First-principles data

the gas-phase dissociative ionization e⁻ + Hf(NEt2) → Hf⁺ + NEt2 + 2 e⁻ | r2SCAN-D4//ωB97X-D3(BJ) (remark: not checked against measurements; an atom's spin-orbit lowering may be too small) | thermodynamic energy threshold E_thr at 0 K 10.35 eV
gas-phase electron-impact dissociative ionization e + W(C2H4)(CO)4 → W(C2H4)(CO)3⁺ + CO + 2e | ωB97M-V//ωB97X-D3(BJ) (remark: not checked against measurements; far from the other functionals) | thermodynamic energy threshold E_thr at 0 K 9.21 eV
gas-phase dissociative ionization e⁻ + ZrF4(py) → ZrF3(py) + F⁺ + 2 e⁻, py: pyridine | B2GP-PLYP-D3(BJ)//ωB97X-D3(BJ) (remark: not checked against measurements) | thermodynamic energy threshold E_thr at 0 K 24.05 eV
the gas-phase dissociative electron attachment e⁻ + GeH3(NH2) → GeH3⁻ + NH2 | B2GP-PLYP-D3(BJ)//ωB97X-D3(BJ) (remark: not checked against measurements) | thermodynamic energy threshold E_thr at 0 K 2.01 eV
the gas-phase ion-pair formation e⁻ + HfBr4 → HfBr3⁺ + Br⁻ + e⁻ | r2SCAN-D4//ωB97X-D3(BJ) (remark: not checked against measurements) | thermodynamic energy threshold E_thr at 0 K 8.81 eV
gas-phase DI process e⁻ + HSCH2CH2SH → CH2CH2SH⁺ + SH + 2e⁻ accompanied by isomerization of the fragment ion, parent molecule: 1,2-ethanedithiol | B2GP-PLYP-D3(BJ)//ωB97X-D3(BJ) (remark: not checked against measurements) | thermodynamic energy threshold E_thr at 0 K 9.73 eV
gas-phase dissociative ionization e⁻ + GaMe2(NSi2H6) → GaMe(NSi2H6) + CH3⁺ + 2 e⁻ | r2SCAN-D4//ωB97X-D3(BJ) (remark: not checked against measurements) | thermodynamic energy threshold E_thr at 0 K 13.14 eV
gas-phase ion-pair formation e⁻ + InMeCl → InMe⁺ + Cl⁻ + e⁻ | ωB97M-V//ωB97X-D3(BJ) (remark: not checked against measurements) | thermodynamic energy threshold E_thr at 0 K 6.59 eV